{"compound": "tetragonal Ca1 F1 Mg1 N1", "space_group": "I-4m2, no. 119", "method": "PET-MAD-S 1.6 (machine-learned potential)", "ΔE_f [eV atom⁻¹]": -2.06}
{"compound": "rhombohedral Ge4 Se1 Sn1 Te4", "space_group": "R3m, no. 160", "method": "rev-vdW-DF2", "ΔE_f [eV atom⁻¹]": -0.17}
{"compound": "rhombohedral H1 Li1 Nb1 O6 Ta1", "space_group": "R3, no. 146", "method": "DFT (PBEsol)", "ΔE_f [eV atom⁻¹]": -2.33}
{"compound": "FeCoB2", "space_group": "P21/m", "method": "DFT (PBE)", "remark": "doubtful: it includes the strain energy of another functional's geometry", "ΔE_f [eV atom⁻¹]": -0.36}
{"compound": "monoclinic Al1 Ga2 P4 Ti1", "space_group": "Pm, no. 6", "method": "DFT (PBE)", "ΔE_f [eV atom⁻¹]": -0.42}
{"compound": "Na2AgInP2", "space_group": "P-4m2", "method": "PW91", "ΔE_f [eV atom⁻¹]": -0.26}
{"compound": "rhombohedral As1 Ga4 P2 Sb1", "space_group": "R3m, no. 160", "method": "DFT (PBE)", "ΔE_f [eV atom⁻¹]": -0.28}
{"compound": "wurtzite HgS", "space_group": "P63mc, no. 186", "system": "initialized in the wurtzite phase", "method": "WC", "remark": "doubtful: it includes the strain energy of another functional's geometry", "ΔE_f [eV atom⁻¹]": -0.20, "experiment": "HgS (α (cinnabar), P3121): formation enthalpy -58.2 kJ/mol, or -0.302 eV/atom (298 K)"}